Simulation summary

At the DFT (r2SCAN) level, the (100) face of RbSbSr (space group P4/nmm, #129) (14.0 Å film) shows an ionization energy of 3.30 eV.
According to HISS, a 2D slab of Pt₃S₅Se₅Ti₂ (space group Cm, #8) (2 layers) (remark: doubtful: the cells may differ in a second way, such as a distortion that only some of them made, so their differences needn't come from the stated change) has a calculated band gap of 1.12 eV.